Calculated properties

formula; symmetry; method; result
C11H10BrN3O; P-1; r²SCAN+rVV10 shifted to the HSE06 gap; "refractive index for 589 nm light polarised at an angle of 48° to the a-axis 1.59; RI at 589 nm (vibration direction 23° from b) 1.87; refractive index for 589 nm light polarised at an angle of 46° to the a-axis 2.10"
C13H10N2O3; P-1; r²SCAN+rVV10 shifted to the HSE06 gap; "RI at 589 nm (vibration direction 24° from b) 1.66; refractive index for 589 nm light polarised at an angle of 15° to the a-axis 1.96; refractive index at 36° from [001] at a wavelength of 589 nm 2.29"
LiMgRhO4; Imma; r²SCAN shifted to the HSE06 gap; "real part of the refractive index for E ∥ a at 589 nm 2.41; refractive index along the b axis at 589 nm 2.79; refractive index n in the crystallographic c direction at λ = 589 nm 3.46"
MgInMoF6; P-31c; r²SCAN+U shifted to the HSE06 gap; "refractive index at 589 nm (E ⊥ c) 1.68; refractive index n in the crystallographic c direction at λ = 589 nm 1.65"
RbErMgCl6; P-31c; r²SCAN+rVV10 shifted to the HSE06 gap; "refractive index at 589 nm (E ⊥ c) 1.65; refractive index n in the crystallographic c direction at λ = 589 nm 1.64"
D-type Ho2S3; -; r²SCAN shifted to the HSE06 gap; "refractive index n in the crystallographic c direction at λ = 589 nm 2.56; refractive index along the b axis at 589 nm 2.59; n(589 nm) for E ⊥ bc 2.61"
Cs3SrCd2Br9; P-3m1; r²SCAN+rVV10 shifted to the HSE06 gap; "refractive index at 589 nm (E ⊥ c) 1.87; refractive index n in the crystallographic c direction at λ = 589 nm 1.86"
SrMn(PO4)2; P-3; r²SCAN+U shifted to the HSE06 gap; "refractive index at 589 nm (E ⊥ c) 2.00; refractive index n in the crystallographic c direction at λ = 589 nm 2.05"